Computed values

Compound, System, Method, Remark, Charge state stable throughout the band gap of Si0.5Ge0.5 [e]
intact Si-Si bond near the interface of SiO2 atop strain-relaxed Si0.5Ge0.5(001), "0.5 Å into the Si0.5Ge0.5 from interface 1, at a site bonded to 1 Ge + 1 O + 2 Si", TASK, one site in one model; shallow levels aren't counted, 0.00